DFT results

With HSE06+D3(BJ), we obtain for Mo2S5Se3W2 (Cm) a calculated widest gap near the Fermi level of 1.292 eV and a calculated gap between filled and empty levels of 1.292 eV.

With HSE06+D3(BJ), we obtain for a neutral vacancy on the sulfur sublattice (V_S) in AtBiS (P21/m) (24-atom cell) a calculated widest gap near the Fermi level of 1.336 eV and a calculated gap between filled and empty levels of 1.336 eV.